r2SCAN run on Rh3Zn2Ga (space group No. 65) finished: cell volume per atom = 13.3 Å³/atom